Computed values

BaAu$_{4}$Zn$_{2}$ (I4/mmm, No. 139) / r²SCAN / absolute value of the nuclear quadrupole coupling constant of zinc 1.07 MHz / highest zero-field quadrupole resonance frequency of the Zn nuclei 0.320 MHz
CaYbAsBr (R3m, No. 160) / r2SCAN+rVV10 / absolute value of the nuclear quadrupole coupling constant of arsenic 28.8 MHz / highest zero-field quadrupole resonance frequency of the As nuclei 14.4 MHz / principal component of the electric field gradient at the bromine site -3.54 ×10²¹ V/m² / bromine electric field gradient (EFG) asymmetry parameter 0.00 / absolute value of the nuclear quadrupole coupling constant of bromine 26.4 MHz / highest zero-field quadrupole resonance frequency of the Br nuclei 13.2 MHz
K$_{2}$CdPH (P2$_{1}$/m, No. 11) / r²SCAN / absolute value of the nuclear quadrupole coupling constant of hydrogen 0.019 MHz / highest zero-field quadrupole resonance frequency of the H nuclei 0.015 MHz
GaTiVO6 (P42nm) / r²SCAN / absolute value of the nuclear quadrupole coupling constant of titanium 7.90 MHz / highest zero-field quadrupole resonance frequency of the Ti nuclei 1.63 MHz / principal component of the electric field gradient at the vanadium site 2.45 ×10²¹ V/m² / vanadium electric field gradient (EFG) asymmetry parameter 0.60 / absolute value of the nuclear quadrupole coupling constant of vanadium 3.09 MHz / highest zero-field quadrupole resonance frequency of the V nuclei 0.636 MHz
Ru$_{2}$InSn (P4/mmm, No. 123) / r²SCAN / absolute value of the nuclear quadrupole coupling constant of indium 31.8 MHz / highest zero-field quadrupole resonance frequency of the In nuclei 5.30 MHz / principal component of the electric field gradient at the tin site -1.85 ×10²¹ V/m² / tin electric field gradient (EFG) asymmetry parameter 0.00
MgIn$_{4}$Ga (Pmmm, No. 47) / r²SCAN / absolute value of the nuclear quadrupole coupling constant of gallium 8.99 MHz / highest zero-field quadrupole resonance frequency of the Ga nuclei 4.65 MHz
Zr$_{6}$Ga$_{2}$B (P$\bar{6}$2m, No. 189) / r²SCAN / absolute value of the nuclear quadrupole coupling constant of boron 0.899 MHz / highest zero-field quadrupole resonance frequency of the B nuclei 0.449 MHz
NdMoReO$_{8}$ (P2$_{1}$/c, No. 14) / r²SCAN / absolute value of the nuclear quadrupole coupling constant of rhenium 99.2 MHz / highest zero-field quadrupole resonance frequency of the Re nuclei 29.0 MHz
Ca$_{3}$Ni$_{4}$Sn$_{4}$ (I$\bar{4}$3m, No. 217) / r²SCAN / absolute value of the nuclear quadrupole coupling constant of nickel 3.78 MHz / highest zero-field quadrupole resonance frequency of the Ni nuclei 1.89 MHz / principal component of the electric field gradient at the tin site -19.5 ×10²¹ V/m² / tin electric field gradient (EFG) asymmetry parameter 0.00
Sc2Ti2Ge2C (I4/mmm) / r²SCAN / absolute value of the nuclear quadrupole coupling constant of titanium 77.8 MHz / highest zero-field quadrupole resonance frequency of the Ti nuclei 16.7 MHz / principal component of the electric field gradient at the germanium site -2.93 ×10²¹ V/m² / germanium electric field gradient (EFG) asymmetry parameter 0.00 / absolute value of the nuclear quadrupole coupling constant of germanium 13.9 MHz / highest zero-field quadrupole resonance frequency of the Ge nuclei 2.32 MHz
Y$_{3}$Ru$_{2}$Cu (P4/mmm, No. 123) / r²SCAN / absolute value of the nuclear quadrupole coupling constant of copper 13.7 MHz / highest zero-field quadrupole resonance frequency of the Cu nuclei 6.83 MHz
Na2NiCoF6 (P21/c) / r2SCAN+U / absolute value of the nuclear quadrupole coupling constant of nickel 0.614 MHz / highest zero-field quadrupole resonance frequency of the Ni nuclei 0.326 MHz / principal component of the electric field gradient at the cobalt site 9.57 ×10²¹ V/m² / cobalt electric field gradient (EFG) asymmetry parameter 0.29 / absolute value of the nuclear quadrupole coupling constant of cobalt 97.2 MHz / highest zero-field quadrupole resonance frequency of the Co nuclei 20.6 MHz